Simulation summary

Crystal  Space group  System  Functional  Remark  Theoretical band gap [eV]
Au3Zn  P-6m2  (11-20) surface, 8.7 Å film  HSEsol  -  0.0
Ti3MoN2  C2/m  (100) surface, 12.7 Å film  r²SCAN  -  0.0
SrCaCu2P2  P-3m1  -  N12  -  0.0
SrGeF  R-3m  (11-20) surface, 8.1 Å film  GGA-PBEsol  -  0.4
monoclinic BaGaLiP2  No. 12  -  MS1  -  0.9
orthorhombic Br3Pu  No. 63  two-dimensional crystal, 1 layer  rVV10+SOC  doubtful  0.0
tetragonal Ta8W(100) slab  No. 139  4.9 Å film  HSE  -  0.0
TiCrIrZn  F-43m  -  HSE12  -  0.0
trigonal Ni2Rh7(0001) slab  No. 162  12.8 Å film  GGA-PBEsol  -  0.0
Au4HfSc  -  (010) surface slab, about 9 Å thick ({100} on the underlying tetragonal axes), with Hg for the outermost Au  GAM  -  0.0
delta-GeMn2O4(010) slab  -  4.6 Å film  r²SCAN+rVV10  not the ground state  0.4
KMgSbBr4Cl2  C2  -  ωB97X  -  8.1
monoclinic Ge2NbSi2Ti(100) slab  No. 5  4.3 Å film  r²SCAN  -  0.0
InAlGa3P3As2  Cm  -  r²SCAN  -  1.6
monoclinic CuLa3Pt(010) slab  No. 12  6.1 Å film  HSE  -  0.0
Ca2Pd6Ga  C2/m  -  HISS  -  0.0
hexagonal C2GaGeMo4  No. 187  -  r²SCAN+SOC  -  0.0
orthorhombic Fe7Mn(100) slab  No. 65  5.6 Å film  HSE12s  -  0.0
orthorhombic InNi5Sn2  No. 65  -  HSE03  -  0.0
tetragonal Al5Co4Mn  No. 123  -  PBEsol+SOC  -  0.0
rhombohedral Al2Cu3Pt2(11-20) slab  No. 160  5.5 Å film  LDA  -  0.0
rhombohedral PS2Ti2  No. 166  two-dimensional crystal, 2 layers  r²SCAN  -  0.0
monoclinic BeCdHg3STe4  No. 6  -  r²SCAN0  -  1.0
CuHfPd2  -  (100) surface slab, about 8 Å thick ({110} on the underlying tetragonal axes), with Ni for the outermost Cu  HSE  -  0.0